With r²SCAN+rVV10, we obtain for FeNbTe3 (space group P21/m) (at 300 K) a frequency below which heat is carried (50%) of 38 cm-1 and a frequency below which heat is carried (90%) of 78 cm-1. With r²SCAN+rVV10, we obtain for GeSbP (space group #6) (temp. 300 K) a frequency below which heat is carried (50%) of 45 cm-1 and a frequency below which heat is carried (90%) of 119 cm-1. Calculations on CdGa4As4S (space group #160) (temp. 600 K) with r2SCAN yield a frequency below which heat is carried (50%) of 57 cm-1 and a frequency below which heat is carried (90%) of 126 cm-1. With r2SCAN, we obtain for Pr2Mn2O3Se2 (space group #139) (temp. 300 K) a frequency below which heat is carried (50%) of 109 cm-1 and a frequency below which heat is carried (90%) of 411 cm-1. With r2SCAN, we obtain for Li4Al3Ge3O12Br sodalite (temp. 600 K) a frequency below which heat is carried (50%) of 39 cm-1 and a frequency below which heat is carried (90%) of 120 cm-1. With r2SCAN, we obtain for Ba4Nb2WO12 (space group #160) (temp. 300 K) a frequency below which heat is carried (50%) of 54 cm-1 and a frequency below which heat is carried (90%) of 273 cm-1. With r²SCAN+rVV10, we obtain for YMnInSe3 (space group #11) (temp. 300 K) a frequency below which heat is carried (50%) of 29 cm-1 and a frequency below which heat is carried (90%) of 142 cm-1. Calculations on Ba2CaCuGa2F14 (space group #15) (temp. 300 K) with r2SCAN yield a frequency below which heat is carried (50%) of 41 cm-1 and a frequency below which heat is carried (90%) of 156 cm-1.